Computed values

[HSE06 on r²SCAN geometries] amorphous indium-gallium oxide (3:1 In:Ga), In atom (bonded to 5 O at 2.04 to 2.30 Å), non-defective cell, melt-quench realization 6 (remark: such values missed their lab check, which had only other elements; a learned potential made the glass): ¹¹⁵In NMR quadrupolar coupling parameter C_Q = -194 MHz
[r²SCAN on r²SCAN+rVV10 geometries] bare, unpassivated (001) surface of the monoclinic polymorph of HfO₂, surface Hf atom (bonded to 5 O and H; 0.8 Å below the adsorbate-free surface's top heavy atom; one of 2 alike) beside reacted trisilylamine (split into H8NSi3 (on Hf and O) and H (on Hf)), surface coverage 0.95 nm⁻² (remark: the surface is metastable, as it has a lower form; other products may be lower): Bader charge on Hf in the ground state = 2.55 e, Bader charge of Hf with the core hole (hole charge included) = 2.63 e, difference between the highest and lowest initial-state Hf 4f7/2 shifts of like atoms = 0.10 eV
[LAK on r²SCAN geometries] amorphous-phase In₂O₃, In atom (bonded to 5 O; 3.99 Å from the defect) at an O vacancy (charge 0; the missing O was bonded to 4 In; nearest metals In at 2.0 Å, In at 2.2 Å, In at 2.5 Å, In at 2.5 Å and In at 3.4 Å) (remark: such values missed their lab check, which had only other elements; a learned potential made the glass; it may ionize in a larger cell): ¹¹⁵In NMR quadrupolar coupling parameter C_Q = -247 MHz
[HSE06 on r²SCAN geometries] MgZnO2 (Pmc21) with Zr on 12.5% of the Zn sites (2.6×10²¹ cm⁻³), ordered alloy, periodic array of neutral dopants, at the undoped r2SCAN lattice, no spin-orbit coupling (remark: not checked against measurements; the host is distorted throughout the cell): calculated doped-supercell band gap (filled to empty bands, sampled k-points) = 2.568 eV
[TASK] interstitial O at the interfaces of SiO₂ with both polar surfaces of 4H-SiC, depth 5.0 Å in the amorphous SiO₂ from interface 2 with the C-face (0001̄) 4H-SiC, bonds to 2 Si when charged 0, to 2 Si when charged -2 (remark: one site in one model; shallow levels aren't counted; includes a wider rearrangement of the stack; the defect moves or rebonds away from this site; its depth differs with its charge): lowest-formation-energy charge state with the Fermi level at the valence band edge of 4H-SiC = 0.00 e, lowest-formation-energy charge state at the 4H-SiC conduction band minimum = -2 e
[PBE0-D3(BJ)//ωB97X-D3(BJ)] gas-phase dissociation RhCp(CO)(thf) → Rh(CO)(thf) + Cp, thf: tetrahydrofuran (remark: not checked against measurements): bond dissociation energy (BDE) at 0 K = 2.83 eV
[HSE06-D3(BJ)//r²SCAN+rVV10] (2×1) Si₀.₅Ge₀.₅(100) with one chlorine atom chemisorbed on each atom of the surface dimers, etch step (*Si)GeCl3 → *SiCl + GeCl2(g) (GeCl2 leaving; once the site has reacted with 2 HCl), Ge center with initial d(Ge–Cl) = 2.15, 2.15, 2.15 Å and d(Ge–Si) = 2.43 Å, breaking both the 2.15 and 2.43 Å bonds, cell area 1.22 nm² (remark: r2SCAN+rVV10 missed its lab check on desorption; includes the strain of a crowded layer; may include the relief of strain in an etched pit; one random arrangement of the alloy): ΔEr (final state: separated products) = 0.39 eV, desorption energy of the gas-phase product = 0.53 eV
[r²SCAN+rVV10] bare Cu(111), reaction WCl4* → WCl3* + Cl* (further dissociation; following WCl5 → WCl4* + Cl*; the grafted W is bonded to seven Cu of the surface), 0.88 nm² cell (remark: not checked against measurements): energy of reaction = 0.28 eV
[binary-encounter-Bethe (BEB) theory on Hartree-Fock orbitals with an ωB97M-V threshold] gaseous Ru(MeCp)(dmpd), name: (2,4-dimethylpentadienyl)(methylcyclopentadienyl)ruthenium (remark: not checked against measurements): total ionisation cross section σ_ion for 8 eV electrons = 0.412 Å², total ionisation cross section σ_ion for 10 eV electrons = 1.90 Å², total ionisation cross section σ_ion for 12 eV electrons = 3.96 Å², total ionisation cross section σ_ion for 15 eV electrons = 7.40 Å²
[r²SCAN] sapphire (alumina), substitutional carbon on the aluminum site next to substitutional calcium on the aluminum site (CAl–CaAl), most stable geometry for each charge state (remark: not checked against measurements): V_rel (q = -2, EF = VBM) = 16.7 Å^3, relaxation volume for q = -2, EF at the CBM = 0.8 Å^3, dE_f/dε_∥ ((001) biaxial strain, tension positive, charge state -2, EF = E_VBM) = -698 meV/%, lowest slope of formation energy vs. tensile strain among defect orientations, uniaxial stress along [100], charge -2, Fermi level at the valence band maximum = -347 meV/%, max ∂E_form/∂ε for [100] uniaxial stress, tension positive, maximum taken over orientations, charge state q = -2, εF = VBM = -173 meV/%
[r²SCAN+rVV10] antipolar Pbca-ZrO₂ with 6.25% of the host cations replaced by erbium and 1.56% of the oxygen sites left vacant to compensate, on a (111) polar-phase template at +2% epitaxial strain, in its own energetically favored orientation, one Zr₃₀Er₂O₆₃ quasirandom configuration (remark: not checked against measurements): shortest pseudocubic lattice parameter = 5.098 Å, intermediate-length cell edge in the pseudocubic setting = 5.151 Å, longest cell edge in the pseudocubic setting = 5.306 Å
[TASK] As_Ga substitutional defect near the HfO₂/GaAs(110) interface, 1.1 Å deep in GaAs, measured from interface 2 (lower (110) face of GaAs against HfO₂), 3 As + 1 O neighbours (remark: one site in one model; a metastable level in HSE06; the same calculation in HSE06 missed its lab check): Fermi level position above the GaAs VBM where the stable charge state changes between +2 and +1 = 0.07 eV